Calculations on iron fluoride (FeF$_3$) (Immm, orthorhombic) with PBE+U yield a net spin moment of 0.00 μB/atom.
With DFT (PBEsol), we obtain for cesium oxide (Cs$_2$O) (I4$_1$/amd, tetragonal) a formation energy of -0.98 eV atom⁻¹. Measurements on Cs2O (R-3m) find a formation enthalpy of -82.1 kcal/mol (298 K).
With DFT (r2SCAN), we obtain for BaGeMn$_4$Se$_3$ (Amm2, orthorhombic) a formation energy of -0.68 eV atom⁻¹.
Calculations on MnAgAu (Pnma) (double counting: fixed, kelvin: 600) with PBEsol+DMFT at 600 K with a fixed double counting yield a smaller of the magnetic-ion shares of the valence and conduction band edge states in DMFT, taken as 0 when no gap exists or a wide band sets it of 0.0 % and a site-averaged persistent magnetic moment μ_Mn in DMFT of 3.9 μB.
With hybrid DFT (HSE06), we obtain for sodium mercury tin selenide (Na$_2$HgSnSe$_4$) (I-4, tetragonal) a calculated lowest direct bandgap of 1.98 eV, a crystallographic density D$_x$ of 4.53 g/cm3 and an E$_{hull}$ (compound itself excluded from the hull) of -4 meV per atom.
With DFT (PBE), we obtain for InNbO4 (P2/c) a B$_0$ of 161 GPa. Experiment gives it a bulk modulus of 179 GPa (wolframite).
With DFT (r2SCAN), we obtain for InSbO4 (I41md) a crystallographic density D$_x$ of 6.78 g/cm3, an E$_{hull}$ (compound itself excluded from the hull) of 39 meV per atom and a cohesive energy (E$_{coh}$) of 4.40 eV atom⁻¹. Measurements on InSbO4 (tetragonal, P42/mnm) find a density of 6.89 g/cm³ (calculated from lattice parameters).
Calculations on K2TiSiO5 (P1) with DFT (r2SCAN) yield a net spin moment of 0.00 μB/atom.
Calculations on Li2Ba2OTe2 (I4/mmm) with r²SCAN+rVV10 yield a net spin moment of 0.00 μB/atom.
Calculations on niobium iridium boride (NbIrB) (Pnma, orthorhombic) with DFT (PBE) yield an average volume per atom of 12.7 Å³/atom.
With DFT (r2SCAN), we obtain for NbVO4 (I41md) a formation energy of -2.82 eV atom⁻¹.
Calculations on MnFeP (Pm) with DFT (r2SCAN) yield a crystallographic density D$_x$ of 6.59 g/cm3, an E$_{hull}$ (compound itself excluded from the hull) of 165 meV per atom, a cohesive energy (E$_{coh}$) of 4.13 eV atom⁻¹ and an electronic density of states at the Fermi level N(E$_F$) of 0.53 per eV per atom.